Computed values

isolated slab with 6 metal-atom layers built from bulk ferroelectric Pca21 Hf0.5Zr0.5O2 in the (001) orientation, polar axis c, Hf and Zr in alternate planes, 1×2 cell, with 2 × (OH⁻ added on the positive face and H⁺ added on the negative face), doped with 2 La for Hf and 1 O vacancy per 53 Å² cell, dopants in the middle layers by LDA on r2SCAN+rVV10 geometries (remark: not checked against measurements; the doped film is only metastable; sensitive to the arrangement of H; its sign can depend on which middle layer the dopants took) => change on doping in the vacuum-level step (polarization's positive face minus polarization's negative face) -0.07 eV
isolated slab with 6 metal-atom layers built from bulk ferroelectric Pca21 HfO2 in the (001) orientation, polar axis c, 1×2 cell, with 2 × (OH⁻ added on the positive face and H⁺ added on the negative face), doped with 1 Zr for Hf per 52 Å² cell, dopants in the outermost cation layer at the polarization's negative face by r2SCAN+rVV10 (remark: not checked against measurements; sensitive to the arrangement of H) => change on doping in the vacuum-level step (polarization's positive face minus polarization's negative face) 0.02 eV
isolated slab with 6 metal-atom layers built from bulk ferroelectric Pca21 Hf0.5Zr0.5O2 in the (100) orientation, polar axis c, Hf and Zr in alternate planes, 1×2 cell, bare, doped with 1 Si for Hf per 51 Å² cell, dopants in the middle layers by r2SCAN+rVV10 (remark: not checked against measurements; includes the doped film's leaving its phase; its sign can depend on which middle layer the dopants took) => change on doping in the vacuum-level step (face with the higher vacuum level before doping minus face with the lower vacuum level before doping) -0.04 eV
isolated slab with 6 metal-atom layers built from bulk ferroelectric Pca21 HfO2 in the (001) orientation, polar axis c, 1×2 cell, with 2 × (OH⁻ added on the positive face and H⁺ added on the negative face), doped with 1 Y for Hf and 1 interstitial H per 52 Å² cell, dopants in the outermost cation layer at the polarization's positive face by r2SCAN+rVV10 (remark: not checked against measurements; sensitive to the arrangement of H) => change on doping in the vacuum-level step (polarization's positive face minus polarization's negative face) -0.56 eV
isolated slab with 6 metal-atom layers built from bulk ferroelectric Pca21 HfO2 in the (001) orientation, polar axis c, 1×2 cell, with 2 × (OH⁻ added on the positive face and H⁺ added on the negative face), doped with 1 Be for Hf and 1 O vacancy per 52 Å² cell, dopants in the outermost cation layer at the polarization's positive face by r2SCAN on r2SCAN+rVV10 geometries (remark: not checked against measurements; includes a lasting rearrangement of the host; sensitive to the arrangement of H) => change on doping in the vacuum-level step (polarization's positive face minus polarization's negative face) 0.22 eV
a free-standing (001) film of 6 cation layers cut from polar orthorhombic (Pca21) HfO2, polar axis c, 1×2 cell, with 2 × (OH⁻ added on the positive face and H⁺ added on the negative face), doped with 1 Ba for Hf and 1 O vacancy per 52 Å² cell, dopants in the outermost cation layer at the polarization's negative face by r2SCAN+rVV10 (remark: not checked against measurements; sensitive to the arrangement of H) => change on doping in the vacuum-level step (polarization's positive face minus polarization's negative face) -0.57 eV
isolated slab with 6 metal-atom layers built from bulk ferroelectric Pca21 ZrO2 in the (001) orientation, polar axis c, 1×2 cell, with 2 × (OH⁻ added on the positive face and H⁺ added on the negative face), doped with 1 Si for Zr per 53 Å² cell, dopants in the outermost cation layer at the polarization's negative face by LDA on r2SCAN+rVV10 geometries (remark: not checked against measurements; sensitive to the arrangement of H) => change on doping in the vacuum-level step (polarization's positive face minus polarization's negative face) -0.96 eV
isolated slab with 6 metal-atom layers built from bulk ferroelectric Pca21 Hf0.5Zr0.5O2 in the (001) orientation, polar axis c, Hf and Zr in alternate planes, 1×2 cell, with 2 × (OH⁻ added on the positive face and H⁺ added on the negative face), doped with 1 Ti for Hf per 53 Å² cell, dopants in the outermost cation layer at the polarization's positive face by PBEsol on r2SCAN+rVV10 geometries (remark: not checked against measurements; sensitive to the arrangement of H) => change on doping in the vacuum-level step (polarization's positive face minus polarization's negative face) -0.09 eV
isolated slab with 6 metal-atom layers built from bulk ferroelectric Pca21 Hf0.5Zr0.5O2 in the (100) orientation, polar axis c, Hf and Zr in alternate planes, 1×2 cell, bare, doped with 1 Ge for Hf per 51 Å² cell, dopants in the middle layers by PBEsol on r2SCAN+rVV10 geometries (remark: not checked against measurements; includes the doped film's leaving its phase; its sign can depend on which middle layer the dopants took) => change on doping in the vacuum-level step (face with the higher vacuum level before doping minus face with the lower vacuum level before doping) -0.12 eV
isolated slab with 6 metal-atom layers built from bulk ferroelectric Pca21 Hf0.5Zr0.5O2 in the (100) orientation, polar axis c, Hf and Zr in alternate planes, 1×2 cell, bare, doped with 2 Y for Hf and 1 O vacancy per 51 Å² cell, dopants in the middle layers by r2SCAN+rVV10 (remark: not checked against measurements; the doped film is only metastable; its sign can depend on which middle layer the dopants took) => change on doping in the vacuum-level step (face with the higher vacuum level before doping minus face with the lower vacuum level before doping) -0.44 eV
isolated slab with 6 metal-atom layers built from bulk ferroelectric Pca21 Hf0.5Zr0.5O2 in the (001) orientation, polar axis c, Hf and Zr in alternate planes, 1×2 cell, with 2 × (OH⁻ added on the positive face and H⁺ added on the negative face), doped with 2 Gd for Hf and 1 O vacancy per 53 Å² cell, dopants in the outermost cation layer at the polarization's positive face by PBEsol on r2SCAN+rVV10 geometries (remark: not checked against measurements; includes a lasting rearrangement of the host; sensitive to the arrangement of H) => change on doping in the vacuum-level step (polarization's positive face minus polarization's negative face) 0.00 eV
isolated slab with 6 metal-atom layers built from bulk ferroelectric Pca21 ZrO2 in the (001) orientation, polar axis c, 1×2 cell, with 2 × (OH⁻ added on the positive face and H⁺ added on the negative face), doped with 1 Ti for Zr per 53 Å² cell, dopants in the outermost cation layer at the polarization's positive face by r2SCAN+rVV10 (remark: not checked against measurements; sensitive to the arrangement of H) => change on doping in the vacuum-level step (polarization's positive face minus polarization's negative face) -0.09 eV
isolated slab with 6 metal-atom layers built from bulk ferroelectric Pca21 HfO2 in the (001) orientation, polar axis c, 1×2 cell, with 2 × (OH⁻ added on the positive face and H⁺ added on the negative face), doped with 1 La for Hf and 1 interstitial H per 52 Å² cell, dopants in the middle layers by r2SCAN on r2SCAN+rVV10 geometries (remark: not checked against measurements; sensitive to the arrangement of H; its sign can depend on which middle layer the dopants took) => change on doping in the vacuum-level step (polarization's positive face minus polarization's negative face) -1.16 eV
isolated slab with 6 metal-atom layers built from bulk ferroelectric Pca21 HfO2 in the (001) orientation, polar axis c, 1×2 cell, with 2 × (OH⁻ added on the positive face and H⁺ added on the negative face), doped with 1 Al for Hf and 1 F for O per 52 Å² cell, dopants in the middle layers by PBEsol on r2SCAN+rVV10 geometries (remark: not checked against measurements; sensitive to the arrangement of H; its sign can depend on which middle layer the dopants took) => change on doping in the vacuum-level step (polarization's positive face minus polarization's negative face) 0.03 eV
a free-standing (001) film of 6 cation layers cut from polar orthorhombic (Pca21) ZrO2, polar axis c, 1×2 cell, with 2 × (OH⁻ added on the positive face and H⁺ added on the negative face), doped with 2 N for O and 1 O vacancy per 53 Å² cell, dopants in the outermost cation layer at the polarization's positive face by PBEsol on r2SCAN+rVV10 geometries (remark: not checked against measurements; includes a lasting rearrangement of the host; sensitive to the arrangement of H) => change on doping in the vacuum-level step (polarization's positive face minus polarization's negative face) 0.54 eV
isolated slab with 6 metal-atom layers built from bulk ferroelectric Pca21 ZrO2 in the (001) orientation, polar axis c, 1×2 cell, with 2 × (OH⁻ added on the positive face and H⁺ added on the negative face), doped with 1 Sr for Zr and 1 O vacancy per 53 Å² cell, dopants in the middle layers by PBEsol on r2SCAN+rVV10 geometries (remark: not checked against measurements; sensitive to the arrangement of H; its sign can depend on which middle layer the dopants took) => change on doping in the vacuum-level step (polarization's positive face minus polarization's negative face) -1.33 eV
a free-standing (001) film of 6 cation layers cut from polar orthorhombic (Pca21) ZrO2, polar axis c, 1×2 cell, with 2 × (OH⁻ added on the positive face and H⁺ added on the negative face), doped with 1 Al for Zr and 1 interstitial H per 53 Å² cell, dopants in the middle layers by LDA on r2SCAN+rVV10 geometries (remark: not checked against measurements; sensitive to the arrangement of H; its sign can depend on which middle layer the dopants took) => change on doping in the vacuum-level step (polarization's positive face minus polarization's negative face) 0.14 eV
a free-standing (001) film of 6 cation layers cut from polar orthorhombic (Pca21) HfO2, polar axis c, 1×2 cell, with 2 × (OH⁻ added on the positive face and H⁺ added on the negative face), doped with 2 Dy for Hf and 1 O vacancy per 52 Å² cell, dopants in the outermost cation layer at the polarization's negative face by LDA on r2SCAN+rVV10 geometries (remark: not checked against measurements; sensitive to the arrangement of H) => change on doping in the vacuum-level step (polarization's positive face minus polarization's negative face) -0.15 eV
a free-standing (001) film of 6 cation layers cut from polar orthorhombic (Pca21) HfO2, polar axis c, 1×2 cell, with 2 × (OH⁻ added on the positive face and H⁺ added on the negative face), doped with 2 In for Hf and 1 O vacancy per 52 Å² cell, dopants in the middle layers by r2SCAN on r2SCAN+rVV10 geometries (remark: not checked against measurements; sensitive to the arrangement of H; its sign can depend on which middle layer the dopants took) => change on doping in the vacuum-level step (polarization's positive face minus polarization's negative face) -1.46 eV
isolated slab with 6 metal-atom layers built from bulk ferroelectric Pca21 HfO2 in the (001) orientation, polar axis c, 1×2 cell, with 2 × (OH⁻ added on the positive face and H⁺ added on the negative face), doped with 1 Ce for Hf per 52 Å² cell, dopants in the outermost cation layer at the polarization's positive face by r2SCAN on r2SCAN+rVV10 geometries (remark: not checked against measurements; sensitive to the arrangement of H) => change on doping in the vacuum-level step (polarization's positive face minus polarization's negative face) 0.02 eV